First-principles data

According to r²SCAN with HSE06 band edges, O vacancy in SrBe3O4 (P-62c) (site 2d at 2/3 1/3 0.25) (remark: further charges may be stable) has a transition level above valence band (+2/+1) of 3.33 eV, a transition level below conduction band (+2/+1) of 2.40 eV, a transition level above valence band (+1/0) of 4.13 eV and a transition level below conduction band (+1/0) of 1.59 eV.